Computed values

ordered Hg₀.₃₇₅Zn₀.₆₂₅S in P3m1, biaxial ε∥ = +2%, (0001) plane by HSE06@PBE -> theoretical smallest valence-to-conduction band gap at the same k-point 1.445 eV
WSe3 in P4/mbm by SCAN (remark: doubtful: it includes the strain energy of another functional's geometry) -> E_form 0.0 eV atom⁻¹